Simulation summary

- NbRh2Pt (P4/mmm, #123): DFT-r2SCAN g(EF) 0.72 per eV per atom
- skutterudite SrOs4Sb12: DFT-r2SCAN g(EF) 0.87 per eV per atom
- NbCr4Al (F-43m, #216): DFT-r2SCAN g(EF) 0.42 per eV per atom
- ScNb5C3 (C2/m, #12): DFT-r2SCAN g(EF) 0.40 per eV per atom
- Mg2NiIn2 (Ibam, #72): DFT-r2SCAN g(EF) 0.49 per eV per atom
- Sc2Rh5B2Sb (P4/mbm, #127): DFT-r2SCAN g(EF) 0.27 per eV per atom
- Y4Rh2InGe4 (C2/m, #12): DFT-r2SCAN g(EF) 0.54 per eV per atom
- Zr4AsTe5 (C2/m, #12): r²SCAN+rVV10 g(EF) 0.37 per eV per atom